DFT results

interstitial oxygen in amorphous In2O3, EF = E_CBM, μ = ½E(O2) | HSE06 hybrid DFT (remark: a learned potential made the glass; not checked against measurements, and a related check on crystals missed) | standard deviation over sites of the formation energy (charge 0): 0.27 eV | standard deviation over sites of the formation energy (charge -2): 0.50 eV